Simulation summary

## RuCo2PtAl4 (space group Cmmm), neutral Al-on-Pt antisite, under -1.5% of biaxial strain in the (001) plane ({100} on the underlying tetragonal axes), 32-atom cell
TPSS results
near-Fermi-level density of states (DOS, window half-width ≈ 0.4 eV): 0.392 states/eV per atom